Simulation summary

[DFT (r²SCAN)] IrB6O12 [R-3], start: r²SCAN: r2SCAN mean-field band gap underlying one-shot GW = 1.00 eV